{"compound": "Ba2YTaO6", "space_group": "I4/m", "method": "r2SCAN meta-GGA", "electric field gradient V_zz at Ta [×10²¹ V/m²]": 0.25, "asymmetry parameter of the electric field gradient at Ta": 0.00, "magnitude of the Ta quadrupole coupling constant [MHz]": 19.0, "highest pure quadrupole resonance frequency of tantalum [MHz]": 4.07}
{"compound": "C₂₀H₂₀AsF₆O₄S₁₂", "space_group": "P-1, triclinic", "method": "r2SCAN+rVV10", "Fermi-level DOS projected onto C 2p orbitals (per eV per C atom)": 0.085, "Fermi-level DOS projected onto H 1s orbitals (per eV per H atom)": 0.002, "Fermi-level DOS projected onto As 4s orbitals (per eV per As atom)": 0.00, "Fermi-level DOS projected onto As 4p orbitals (per eV per As atom)": 0.00, "Fermi-level DOS projected onto O 2p orbitals (per eV per O atom)": 0.005, "Fermi-level DOS projected onto S 3p orbitals (per eV per S atom)": 0.26}